We ran r2SCAN+rVV10 on a free-standing (112) film of 8 cation layers cut from tetragonal (P42/nmc) HfO2 (indexed on a 3.6 × 3.6 × 5.2 Å cell, with 1 H2O taken up on each face per 36 Å² cell) (remark: not checked against measurements; it may have no barrier to the lower form; only metastable) and found that its eff. coordination no., cation layer 1 from the surface, avg. of both faces is 5.6, its eff. coordination no., cation layer 2 from the surface, avg. of both faces is 6.1, its eff. coordination no., cation layer 3 from the surface, avg. of both faces is 6.7 and its eff. coordination no., cation layer 4 from the surface, avg. of both faces is 6.5.